1. Ru$_5$Ta (P4/mmm, No. 123), on the lattice of TaCu5: HSEsol+SOC density of states within about 0.2 eV of the Fermi level 0.741 states/eV per atom